First-principles data

Q: What does HSE12 give for an isolated sheet of Ge2SeTe?
A: The ionization potential is 4.5 eV.

Q: What does optPBE-vdW give for an isolated sheet of SnMoS4 (biaxially strained in plane by +1.6%)?
A: The ionization potential is 6.2 eV.

Task: estimate the r2SCAN result for an isolated sheet of cadmium fluoride.
Answer: ionization potential 9.1 eV

Q: What does BLYP give for an isolated sheet of cadmium bromide (uniaxial strain of -1% in the sheet plane, transverse to the shortest primitive vector)?
A: The ionization potential is 7.2 eV.

Task: estimate the MS2 result for a sheet of Ga4TeSeS2 (-0.75% uniaxial strain along a shortest lattice vector) (remark: doubtful).
Answer: ionization potential 5.6 eV

Q: What does rSCAN give for a sheet of Ga2TeSe (remark: doubtful)?
A: The ionization potential is 5.8 eV.

Q: What does HSE12s give for an isolated sheet of Mo2S2SeTe (biaxially strained in plane by +2.4%) (remark: doubtful)?
A: The ionization potential is 6.1 eV.

Task: estimate the r2SCAN result for an isolated sheet of SnGeS3 (biaxially strained in plane by +3%).
Answer: ionization potential 6.1 eV